Computed values

Calculations on CdHgS<sub>2</sub> (space group P3m1) (+2% uniaxial strain along [11-20]) with PET-OMat-S (machine-learned potential) yield a mean atomic volume of 26.7 Å^3/atom. With r²SCAN, we obtain for Li2WNi3O8 (space group P63mc) a maximum site-projected spin moment of 1.190 Bohr magnetons. With r²SCAN, we obtain for InB<sub>2</sub>N<sub>3</sub> (space group Cmc2<sub>1</sub>) (+1.5% biaxial strain in the (100) plane, other dimensions held) a strain energy per atom of 8.828 meV/atom and a direction-averaged in-plane stress σ<sub>ip</sub> (positive for tension) of 10.85 GPa. Calculations on CoPt<sub>2</sub>NiSi<sub>4</sub> (space group Pm) (-2% uniaxial strain along [001]) with GGA-PBE yield a mean atomic volume of 13.5 Å^3/atom. With GGA-PBEsol, we obtain for Pd<sub>2</sub>InSb (space group Pmma) (+1% biaxial strain in the (010) plane) a calculated VBM–CBM gap of 0.00 eV. Calculations on Nb<sub>2</sub>CP (space group P3m1) with GGA-PBE yield a calculated VBM–CBM gap of 0.00 eV. Calculations on LiSc2Ga2 (space group P4/mbm) (+2.4% biaxial strain in the (100) plane) with r²SCAN yield a calculated VBM–CBM gap of 0.00 eV. With PBEsol+SOC, we obtain for rock-salt BaTe (-2.4% uniaxial strain along [001]) a calculated minimum vertical band gap of 1.534 eV.